{"compound": "ordered CaCdSi0.5Ge0.5", "space_group": "#74", "method": "r²SCAN", "average nearest-neighbor distance around Si (CN = 9) [Å]": 3.004}
{"compound": "ordered ZrTaSi0.5Ge0.5", "space_group": "#74", "method": "r²SCAN", "average nearest-neighbor distance around Si (CN = 9) [Å]": 2.779}
{"compound": "Zr4Ta4Si3Ge", "space_group": "Amm2", "method": "r²SCAN", "average nearest-neighbor distance around Si (CN = 9) [Å]": 2.775}